Calculated properties

We ran GFN1-xTB (tight binding) on anatase (TiO2) (under biaxial strain of +1% in the (110) plane) and found that its strain energy per atom is 1.395 meV atom⁻¹ and its direction-averaged in-plane stress σip (positive for tension) is 2.169 GPa.
When NbWMo3 (space group Fmm2) (+1% biaxial strain in the (001) plane) is calculated with PBEsol (remark: doubtful), the strain energy per atom is 3.940 meV atom⁻¹.
When orthorhombic Ni1 Pd1 Si2 (space group Pmn21) (+1% strain applied along the [001] axis) is calculated with PBEsol, the strain energy per atom is 0.480 meV atom⁻¹ and the longitudinal stress in uniaxial tension (+) or compression (−) is 1.269 GPa.
When RbLaTiO4 (space group I4mm) (-2.4% biaxial strain in the (100) plane, other dimensions held) is calculated with CHGNet 0.3.0 (machine-learned potential), the strain energy per atom is 8.334 meV atom⁻¹ and the direction-averaged in-plane stress σip (positive for tension) is -3.366 GPa.
When YScSi2O7 (space group C2) (-1% uniaxial strain along [100]) is calculated with PBEsol, the strain energy per atom is 0.893 meV atom⁻¹ and the longitudinal stress in uniaxial tension (+) or compression (−) is -2.221 GPa.
We ran Stillinger-Weber (force field) on rhombohedral Hg1 S5 Zn4 (space group R3m) (-0.5% strain applied along the [1-100] axis) and found that its strain energy per atom is 0.112 meV atom⁻¹ and its longitudinal stress in uniaxial tension (+) or compression (−) is -0.335 GPa.
We ran SevenNet-l3i5 (machine-learned potential) on cubic Ag1 Au1 Zn2 (space group Fm-3m) (under biaxial strain of +2.4% in the (001) plane) and found that its strain energy per atom is -0.776 meV atom⁻¹ and its direction-averaged in-plane stress σip (positive for tension) is -0.254 GPa.
We ran PET-OMat-S (machine-learned potential) on tetragonal O4 Sc1 Ta1 (space group I-4m2) (-1.5% strain applied along the [100] axis) and found that its strain energy per atom is 2.860 meV atom⁻¹ and its longitudinal stress in uniaxial tension (+) or compression (−) is -4.434 GPa.